Q: What does PBEsol give for Nb in Im-3m, no. 229 (biaxial ε∥ = +1.5%, (001) plane)?
A: The volumetric mass density is 8.676 g/cm3, the average nearest-neighbor distance is 2.849 Å, the minimum distance from Nb to its nearest neighbors is 2.849 Å, the distance from niobium to the furthest atom in its first coordination sphere is 2.849 Å and the strain perpendicular to the (001) plane is -1.653 %.
In experiments on unstrained Nb (Im-3m), the density is 8.57 g/cm³ (at STP).

Task: estimate the PBEsol result for hexagonal NbSi2.
Answer: volumetric mass density 5.739 g/cm3, average nearest-neighbor distance 2.571 Å, a 4.770 Å, lattice parameter c 6.568 Å and average Nb-site bond length (10 nearest neighbors) 2.694 Å
Measurements on NbSi2 (P6422) find a density of 5.72 g/cm³ and a = 4.79, c = 6.58 Å (C40).

Task: estimate the PBEsol result for Cu3Rh in Pm-3m.
Answer: volumetric mass density 10.15 g/cm3, average nearest-neighbor distance 2.570 Å, a 3.635 Å, average nearest-neighbor distance around Rh (CN = 12) 2.570 Å and average nearest-neighbor distance around Cu (CN = 12) 2.570 Å

Q: What does PBEsol give for rock-salt NbC in Fm-3m?
A: The volumetric mass density is 7.909 g/cm3, the average nearest-neighbor distance is 2.225 Å, the a is 4.450 Å and the average Nb-site bond length (6 nearest neighbors) is 2.225 Å.
Experiment gives it a density of 7.85 g/cm³ (face-centred cubic) and a = 4.477 Å (rock salt).

Task: estimate the PBEsol result for Ga2YN3 in P3m1, no. 156.
Answer: volumetric mass density 5.578 g/cm3, average nearest-neighbor distance 1.992 Å, a 3.338 Å, lattice parameter c 8.342 Å and average Y-site bond length (4 nearest neighbors) 2.183 Å

Task: estimate the PBEsol result for Ta2RuAl in I4/mmm, no. 139.
Answer: volumetric mass density 12.91 g/cm3, average nearest-neighbor distance 2.724 Å, a 3.853 Å, lattice parameter c 8.489 Å and average Al-site bond length (12 nearest neighbors) 2.819 Å

Task: estimate the r2SCAN result for CaZnO2 in I4_1/amd, no. 141.
Answer: volumetric mass density 4.795 g/cm3, average nearest-neighbor distance 2.080 Å, a 4.690 Å, lattice parameter c 8.657 Å and average Ca-site bond length (6 nearest neighbors) 2.345 Å

Q: What does r2SCAN give for ZrC2 in P6/mmm, no. 191?
A: The volumetric mass density is 6.479 g/cm3, the average nearest-neighbor distance is 2.068 Å, the a is 3.224 Å, the lattice parameter c is 3.281 Å and the average C-site bond length (3 nearest neighbors) is 1.861 Å.

Task: estimate the PBEsol result for Mg2HgSSe2 in I-4m2.
Answer: volumetric mass density 4.720 g/cm3, average nearest-neighbor distance 2.532 Å, a 4.220 Å, lattice parameter c 17.35 Å and average Mg-site bond length (4 nearest neighbors) 2.517 Å

Q: What does PBEsol give for half-Heusler HfPtGe?
A: The volumetric mass density is 13.06 g/cm3, the average nearest-neighbor distance is 2.641 Å, the a is 6.100 Å and the average Hf-site bond length (4 nearest neighbors) is 2.641 Å.

Task: estimate the PBEsol result for Na2HF in P4/mmm, no. 123.
Answer: volumetric mass density 2.118 g/cm3, average nearest-neighbor distance 2.343 Å, average nearest-neighbor distance around F (CN = 6) 2.347 Å and average nearest-neighbor distance around H (CN = 6) 2.347 Å

Q: What does PBEsol give for Pb2MgS3 in P-3m1?
A: The volumetric mass density is 6.459 g/cm3, the average nearest-neighbor distance is 2.795 Å, the a is 3.991 Å, the lattice parameter c is 9.971 Å and the average Mg-site bond length (6 nearest neighbors) is 2.676 Å.